Simulation summary

alpha-CoNaO2, -0.5% [1-100] uniaxial strain / GGA-PBEsol / average strain perpendicular to the loading direction 0.130 %
CaPt2AlSn (space group P4/nmm), +2% uniaxial strain along [110] / r²SCAN / average strain perpendicular to the loading direction -0.833 %
WC-type RuB, +1.6% [11-20] uniaxial strain / r²SCAN / average strain perpendicular to the loading direction -0.365 %
tetragonal AlNi12Si3 (space group P4/mmm), +3% [001] uniaxial strain / r²SCAN / average strain perpendicular to the loading direction -0.966 %
rhombohedral Sn2InCuO6 (space group R3), -2% [11-20] uniaxial strain / r²SCAN / average strain perpendicular to the loading direction 0.753 %
tetragonal Pt8Ti (space group I4/mmm), +0.5% [001] uniaxial strain / r²SCAN / average strain perpendicular to the loading direction -0.198 %
USn (space group R-3m), +2.4% uniaxial strain along [0001] / GGA-PBEsol / average strain perpendicular to the loading direction -0.384 %
rhombohedral AgIr2LiO6 (space group R3), -1% [11-20] uniaxial strain / GGA-PBEsol / average strain perpendicular to the loading direction 0.438 %